Simulation summary

* F occupying the oxygen site in a-InGaZnO₄ cooled from the melt at 270 K/ps, first shell of the O site before the defect is introduced: Zn at 1.93 Å, In at 2.06 and 2.13 Å: DD-PBE0 (remark: a learned potential made the glass; not checked against measurements; one site in one model) ΔE_rxn of O vacancy filling (½F₂ reference, charge 0 → +1, E_F = E_C, negative when favored) -4.44 eV, ΔE_rxn of O vacancy filling (½F₂ reference, charge +2 → +1, E_F = E_C, negative when favored) -5.04 eV